Within PBEsol ΔSCF on r²SCAN+rVV10 geometries, a Ru atom (bonded to H and 10 C) of intact adsorbed (benzene)(1,3-cyclohexadiene)ruthenium on dehydrated amorphous SiO₂ surface exposing strained silicon atoms and bearing 1.4 free OH groups per square nanometer (0.69 nm⁻² coverage) (remark: not checked against measurements; one small patch, and a learned potential made the glass; the surface is metastable, as it has a lower form; less sure for a transition metal in a compound) is found to have a core-level Ru 3d5/2 binding-energy shift (relative to Ru bonded to 10 C in gaseous Ru(C6H6)(chd)) of 2.31 eV.

Within a collision-limit estimate on r²SCAN-D4//PBE0-D3(BJ), the gas-phase reaction WOF4(NH3) → WOF4 + NH3 (remark: not checked against measurements) is found to have a log10 of an upper bound on the high-pressure rate constant in s⁻¹ (200 °C) of 5.8, a log10 of an upper bound on the high-pressure rate constant in s⁻¹ (300 °C) of 7.7 and a log10 of an upper bound on the high-pressure rate constant in s⁻¹ (400 °C) of 9.0.

The silver-hydrogen pair (Ag_Si–Hᵢ) in diamond cubic silicon (charge 0, spin 1, about C3v symmetry, nucleus: Si with 4 Si at 2.35 to 2.36 Å, 5.8 Å from the atom with the most spin, mean of 6 alike) was studied in DFT-HSE06 (remark: not fully relaxed; the isotropic part lacks core polarization), where its isotropic ²⁹Si hyperfine coupling a equals -3.97 MHz and its axial ²⁹Si hyperfine coupling b (A∥ = a + 2b) equals -1.01 MHz.

Within RPBE//rev-vdW-DF2, the reaction AlH(N(CH3)2)2* → AlH(N(CH3)2)* + N(CH3)2* on Al/Ru-terminated RuAl(110) is found to have an activation barrier from the adsorbed reactant of 0.34 eV and an energy of the transition state relative to the gas-phase reactant of -1.43 eV.

An O atom (bonded to 2 In and 2 Zn; 3.72 Å from the defect) at interstitial H (charge +1; as a hydroxyl; nearest metals Ga at 2.4 Å, Ga at 2.5 Å, In at 2.6 Å, Ga at 2.7 Å and In at 3.0 Å) in amorphous indium gallium zinc oxide with an atomic ratio of In:Ga:Zn = 1:2:1 was studied in LAK on r²SCAN geometries (remark: such values missed their lab check; a learned potential made the glass; the sign means little, as η is near 1), where its quadrupole coupling C_Q of ¹⁷O equals -1.86 MHz.

Within r²SCAN ΔSCF on r²SCAN+rVV10 geometries, a surface O atom (bonded to 3 Hf; 3.2 Å below the adsorbate-free surface's top heavy atom; one of 3 alike) beside intact adsorbed HfCp(NMe2)3 on fluorinated monoclinic HfO2(-111), with 18.3 F per nm² (coverage 0.76 per nm²) (remark: its lab check passed, but had no case like this; the surface is metastable, as it has a lower form; a bond of the surface opens) is found to have a core-level O 1s binding energy (from the vacuum level of the adsorbate-free surface, calibrated to one measured line) of 537.57 eV, a core-level O 1s binding-energy shift (relative to the substrate's own line) of -0.27 eV, an initial-state part of the O 1s shift (relative to the substrate's own line) of -0.27 eV and a final-state (screening) part of the O 1s shift (relative to the substrate's own line) of 0.00 eV.

Within DFT-PBEsol, B substituting for Si at the coincidence interface of C54 TiSi2(001) with bcc Ta(110) (one solute atom per 1.18 nm², matched at 6:15 surface cells, rotated by 10.7°, Ta strained by 1.6% and 0.2%, with a the shortest axis and c the longest) (remark: not checked against measurements; an idealized interface, with no sites tried inside the Ta; may depend strongly on the coverage) is found to have a segregation energy from a substitutional site in bulk TiSi2 (negative if bound) (most stable site) of -1.61 eV.

Within LAK on r²SCAN geometries, a Zn atom (neighbours O at 1.85, 1.95 and 2.01 Å; nearest metal In at 2.99 Å; 2.25 Å from the defect) at an O vacancy with one H 3.1 Å away (charge 0; as H on metal; the missing O was bonded to 1 In, 1 Ga and 1 Zn; the metals nearest to the vacant site are In at 1.7 Å, Zn at 2.2 Å, Zn at 3.2 Å, In at 3.4 Å and Ga at 3.4 Å) in InGaZnO₄ in a low-density amorphous state at 4.75 g/cm³ (remark: not checked against measurements; a learned potential made the glass; the isotropic part lacks core polarization; this form is never the stable one in HSE06) is found to have an isotropic ⁶⁷Zn hyperfine coupling of 5.3 MHz, a principal ⁶⁷Zn hyperfine value (smallest in size) of 3.2 MHz, a principal ⁶⁷Zn hyperfine value (middle in size) of 4.5 MHz and a principal ⁶⁷Zn hyperfine value (largest in size) of 8.1 MHz.

Tellurium replacing phosphorus in zincblende boron phosphide [F4̄3m] was studied in r²SCAN with HSE06 band edges + a hydrogenic model with r²SCAN's band mass (remark: this method missed its lab check), where its transition level above valence band (+1/0) equals 1.91 eV and its transition level below conduction band (+1/0) equals 0.06 eV.

Within r²SCAN on r²SCAN+rVV10 geometries, one N2 molecule in amorphous phase of TiO₂ (at one cell's bottleneck, in a ring of 7 Ti and 7 O atoms, centred 0.75 Å from the nearest atom of the undisturbed glass, closest contact N to O 2.07 Å) (remark: not checked against measurements; a learned potential made the glass; bonds of the glass change; a lower path may be missing) is found to have a barrier to permeation (highest point of the easiest path through the glass, relative to the free gas) of 4.36 eV and a barrier to diffusion (highest point of the easiest path through the glass, relative to the lowest site) of 2.82 eV.

Within harmonic transition-state theory on r²SCAN+rVV10//rev-vdW-DF2, the elementary step Co(CO)₃* → Co(CO)₂* + CO* over the Si termination of CoSi₂(111) in the presence of preadsorbed cobalt (2.7 atoms/nm²) (slab cell with a surface area of 1.12 nm²) (remark: the same calculation in rev-vdW-DF2 missed its lab check on clean surfaces' barriers; may include the slab's own magnetism; the program warned about an electronic state) is found to have a log10 of the backward rate constant in s⁻¹ (300 °C, per site at unit coverages) of 10.4.

The beryllium-silicon pair (Be_Ga–Si_In) in CuAu-I ordered In₀.₅Ga₀.₅As (net charge 0 e, In/Ga ordering on alternate (001) planes, unlike the near-random real alloy) was studied in DFT-r2SCAN (remark: such values missed their lab check; one k-point can split like atoms by about 0.3 eV), where its initial-state As 3d binding-energy shift from the perfect crystal (one atom 1.3 Å from the defect's centre) equals 0.18 eV, its initial-state As 3d binding-energy shift from the perfect crystal (one atom 3.1 Å from the defect's centre, the lower in value of 2 sorts there) equals -0.26 eV, its initial-state As 3d binding-energy shift from the perfect crystal (one atom 3.1 Å from the defect's centre, the higher in value of 2 sorts there) equals 0.39 eV, its initial-state As 3d binding-energy shift from the perfect crystal (one atom 3.2 Å from the defect's centre, the lower in value of 2 sorts there) equals -0.28 eV, its initial-state As 3d binding-energy shift from the perfect crystal (one atom 3.2 Å from the defect's centre, the higher in value of 2 sorts there) equals 0.40 eV and its initial-state As 3d binding-energy shift from the perfect crystal (one atom 4.1 Å from the defect's centre) equals -0.25 eV.

An O atom (bonded to 2 In and 2 Zn; 2.96 Å from the defect) at an O vacancy holding one H (charge +1; as H on metal; the missing O was bonded to 1 In and 3 Zn; nearest metals Zn at 1.7 Å, Zn at 2.0 Å, Zn at 2.3 Å, In at 2.8 Å and In at 3.1 Å) in amorphous In-Zn mixed oxide with a molar In-to-Zn ratio of 1:2 was studied in DFT-r2SCAN (remark: not checked against measurements; a learned potential made the glass; includes a lasting rearrangement of the glass; without the cell's charged background, about 0.2 eV higher per unit of positive charge; with the core hole its sign may differ), where its initial-state O 1s binding-energy shift (relative to its element's mean in the defect-free film) equals 0.07 eV and its initial-state O 1s binding-energy shift (relative to the same atom without the defect) equals 0.13 eV.

One N2 molecule in amorphous phase of MgSiO₃ (lowest-energy site in one cell, centered 2.36 Å from the nearest atom of the pristine glass, shortest contact N–Mg 2.30 Å) was studied in rev-vdW-DF2 on r²SCAN+rVV10 geometries (remark: not checked against measurements; a learned potential made the glass), where its solution energy (from the free gas, negative if bound) equals 0.58 eV.

interstitial B at the coincidence interface of B20 CoSi(001) with Ta-terminated WC-type TaN(0001) (most stable interstitial site, solute density one per 1.54 nm², cells matched 8:21 at the surfaces, in-plane twist 0°, TaN strains -0.5% and -1.5%) was studied in DFT-r2SCAN (remark: not checked against measurements; an idealized interface, with no sites tried inside the TaN; r2SCAN probably overstates its magnetism; the host has moments that may be an artifact; the interface was relaxed in a higher electronic state), where its segregation energy from an interstitial site in bulk CoSi (negative if bound) equals -2.75 eV.

Within DD-r²SCAN, the sodium-sodium pair (Na_Mg–Na_Mg) in periclase (magnesia) (ground-state structure at each charge state q) (remark: the pair may not be bound; not checked against measurements) is found to have a relaxation volume (charge -2, Fermi level at the valence band top) of 12.2 Å³, a relaxation volume (charge -2, Fermi level at the conduction band bottom) of -8.6 Å³, a slope of the formation energy with tensile biaxial strain in the (001) plane (charge -2, Fermi level at the valence band top, minimum over orientations) of -197 meV/%, a slope of the formation energy with tensile biaxial strain in the (001) plane (charge -2, Fermi level at the valence band top, maximum over orientations) of -190 meV/%, a slope of the formation energy with tensile strain under uniaxial stress along [110] (charge -2, Fermi level at the valence band top, minimum over orientations) of -103 meV/% and a slope of the formation energy with tensile strain under uniaxial stress along [110] (charge -2, Fermi level at the valence band top, maximum over orientations) of -82 meV/%.

the homogeneous gas-phase silylation step Al(CH₃)₂Cl + Si₂Cl₆ → Al(SiCl₃)(CH₃)₂ + SiCl₄ was studied in ωB97X-D3(BJ), where its reaction entropy at 298 K and 1 bar equals 2.1 J/(mol K) and its zero-point contribution to the reaction enthalpy equals -0.7 kJ/mol.

the reaction Hf(MeCp)(NH2)* → Hf(MeCp)* + NH2* on Hf/N-terminated HfN(100) was studied in harmonic transition-state theory on rev-vdW-DF2 (remark: this method missed its lab check on barriers), where its log10 of the forward rate constant in s⁻¹ (200 °C) equals -3.0, its log10 of the forward rate constant in s⁻¹ (300 °C) equals -0.2, its log10 of the forward rate constant in s⁻¹ (400 °C) equals 1.8 and its log10 of the backward rate constant in s⁻¹ (300 °C, per site at unit coverages) equals 10.7.

An In atom (bonded to 5 O; 3.20 Å from the defect) at interstitial H (charge -1; as a hydroxyl; nearest metals Ga at 2.5 Å, In at 2.6 Å, In at 2.7 Å, In at 3.0 Å and In at 3.2 Å) in amorphous indium gallium zinc oxide with an atomic ratio of In:Ga:Zn = 2:3:1 was studied in DFT-r2SCAN (remark: not checked against measurements; a learned potential made the glass; it may ionize in a larger cell; metals trap two of the electrons, and in HSE06 such forms are almost never as stable as charge +1; without the cell's charged background, about 0.2 eV higher per unit of positive charge; with the core hole its sign may differ), where its initial-state In 1s binding-energy shift (relative to its element's mean in the defect-free film) equals -0.26 eV and its initial-state In 1s binding-energy shift (relative to the same atom without the defect) equals -0.04 eV.

Within HSE06 ΔSCF on r²SCAN+rVV10 geometries, a C atom (in C5H2F5O2; bonded to O and 2 C, and to N of the surface) of reacted hexafluoroacetylacetone (enol) (split into C5H2F5O2 (on Al and N) and F (on Al)) on clean AlN(101̄0) slab (1.08 nm⁻² coverage) (remark: not checked against measurements; other products may be lower) is found to have a core-level C 1s binding-energy shift (relative to C bonded to O and 2 C in gaseous Hhfac, 1.31, 1.36 and 1.52 Å from its heavy neighbours) of -1.36 eV.

Within RPBE//rev-vdW-DF2, SiH₃ on Me-amd-precovered Ru(0001) (3.1 Me-amd/nm²) (1.59 nm² cell, Me-amd: N,N'-dimethylacetamidinate) (remark: the same calculation in rev-vdW-DF2 missed its lab check on clean surfaces) is found to have a formation energy (against SiH4(g) and H2(g)) of -1.02 eV.

An O atom (bonded to 4 Zn; 3.23 Å from the defect) at an O vacancy holding one H (charge -1; as H on metal; the missing O was bonded to 1 In and 3 Zn; nearest metals Zn at 1.9 Å, Zn at 2.0 Å, Zn at 2.1 Å, In at 2.6 Å and Zn at 3.1 Å) in amorphous In-Zn mixed oxide with a molar In-to-Zn ratio of 1:5 was studied in HSE06 on r²SCAN geometries (remark: such values missed their lab check; a learned potential made the glass; metals trap two of the electrons, and in HSE06 such forms are almost never as stable as charge +1), where its quadrupole coupling C_Q of ¹⁷O equals 3.11 MHz.

An N atom (in Cl5H5HfN3Si2; bonded to 2 H and Hf; accepting an H bond from N) of the adsorbed product of the step Hf-N-H* + Si2Cl6 → Hf-N-Si(SiCl3)Cl2* + HCl (earlier: HfCl4 binds at N-H and loses Cl as HCl, then NH3 replaces the grafted group's Cl with NH2, releasing HCl (three times); SiCl3 = trichlorosilyl) on NH₂/NH-terminated β-Si₃N₄(0001) with 6.0 NH₂ nm⁻² and 6.0 NH nm⁻² (0.67 nm⁻² coverage) was studied in HSE06 ΔSCF on r²SCAN+rVV10 geometries (remark: not checked against measurements; the product may have lower forms), where its core-level N 1s binding-energy shift (relative to N bonded to 3 H in gaseous NH3) equals -4.27 eV.

Within r²SCAN+rVV10 with HSE06 band edges, bismuth replacing selenium in cristobalite-like germanium diselenide [I4̄2d] (remark: spin-orbit coupling matters here, and is left out; this method missed its lab check) is found to have a transition level above valence band (+1/0) of 1.04 eV, a transition level below conduction band (+1/0) of 1.34 eV, a transition level above valence band (0/-1) of 1.65 eV and a transition level below conduction band (0/-1) of 0.72 eV.